DFT results

Q: What does r2SCAN+rVV10 + transition-state theory with a kT/h prefactor give for a regular Si-O bond near the interface of SiO2 on the polar faces of 4H-SiC (0.1 Å into the amorphous SiO2 from interface 1, the Si face, (0001), of 4H-SiC against SiO2, total charge 0, reaction: Si-O + H2 → Si-H + H-O) (remark: one path at one site in one model; not checked against measurements)?
A: The log10 of the ZPE-corrected reverse rate constant in s⁻¹ at 125 °C is 4.8 and the log10 of the ZPE-corrected reverse rate constant in s⁻¹ at 400 °C is 8.3.

Q: What does HSE06 + transition-state theory with a kT/h prefactor give for a Ge dangling bond (backed by two Ge and one Si) near the interface of SiO2 on relaxed Si0.25Ge0.75(001) (0.5 Å into the Si0.25Ge0.75 from interface 2, total charge +1, reaction: Ge-H + H in a bond of the channel → bare Ge + H2) (remark: one path at one site in one model; this method missed its lab check)?
A: The log10 of the ZPE-corrected reverse rate constant in s⁻¹ at 125 °C is 3.2 and the log10 of the ZPE-corrected reverse rate constant in s⁻¹ at 400 °C is 7.4.

Task: estimate the RPBE + transition-state theory with a kT/h prefactor result for a Si dangling bond (backed by three Si, a centre of the Pb family) near the interface of SiO2 on a Si(110) substrate (0.7 Å into the Si from interface 2, total charge 0, reaction: Si• + H2O → Si-OH + H) (remark: one path at one site in one model; the bonds that change differ from those named; the released atom ends up bonded, not free; the products have a lower arrangement; not checked against measurements).
Answer: log10 of the ZPE-corrected reverse rate constant in s⁻¹ at 125 °C 7.4 and log10 of the ZPE-corrected reverse rate constant in s⁻¹ at 400 °C 9.9

Task: estimate the r2SCAN + transition-state theory with a kT/h prefactor result for a regular O atom near the interface of amorphous Al2O3 on amorphous InGaZn4O7 (0.2 Å into the amorphous Al2O3 from interface 1, total charge +1, reaction: O-H → H on another O, sought towards the channel's middle) (remark: one path at one site in one model; not checked against measurements).
Answer: log10 of the ZPE-corrected reverse rate constant in s⁻¹ at 125 °C -1.0 and log10 of the ZPE-corrected reverse rate constant in s⁻¹ at 400 °C 4.9

Q: What does r2SCAN + transition-state theory with a kT/h prefactor give for a normal Zn-O bond near the amorphous SiO2/amorphous InGaZnO4 interface (model 2) (0.1 Å into the amorphous SiO2 from interface 1, total charge 0, reaction: Zn-O + H2O → Zn-OH + H-O) (remark: one path at one site in one model; not checked against measurements)?
A: The log10 of the ZPE-corrected reverse rate constant in s⁻¹ at 125 °C is 5.3 and the log10 of the ZPE-corrected reverse rate constant in s⁻¹ at 400 °C is 8.6.

Q: What does r2SCAN+rVV10 + transition-state theory with a kT/h prefactor give for missing O atom near the interface of amorphous Al2O3 with amorphous InGaZnO4 (0.6 Å into the amorphous Al2O3 from interface 1, total charge 0, reaction: the O vacancy + H2 → 2 H on its cations) (remark: one path at one site in one model; may include a change elsewhere in the stack; its electrons have left the vacancy; not checked against measurements)?
A: The log10 of the ZPE-corrected reverse rate constant in s⁻¹ at 125 °C is 2.2 and the log10 of the ZPE-corrected reverse rate constant in s⁻¹ at 400 °C is 6.8.

Task: estimate the HSE06 + transition-state theory with a kT/h prefactor result for a Si dangling bond (backed by two Si and one Ge, a model of the Pb1 centre) near the interface of Si0.75Ge0.25(001)/SiO2 interface with Si0.75Ge0.25 pseudomorphically strained to Si (1.0 Å into the Si0.75Ge0.25 from interface 1, total charge +1, reaction: Si-H → bare Si + H in a nearby bond) (remark: one path at one site in one model; this method missed its lab check).
Answer: log10 of the ZPE-corrected reverse rate constant in s⁻¹ at 125 °C 6.3 and log10 of the ZPE-corrected reverse rate constant in s⁻¹ at 400 °C 9.3

Q: What does r2SCAN + transition-state theory with a kT/h prefactor give for an O vacancy near the interface of HfO2/SiO2 on Si(001) (1.1 Å into the amorphous HfO2 from interface 2, the first interface of SiO2 with HfO2, total charge +1, reaction: H in the O vacancy → the vacancy + H on a nearby anion) (remark: one path at one site in one model; the products have a lower arrangement; not checked against measurements)?
A: The log10 of the ZPE-corrected reverse rate constant in s⁻¹ at 125 °C is 8.6 and the log10 of the ZPE-corrected reverse rate constant in s⁻¹ at 400 °C is 10.6.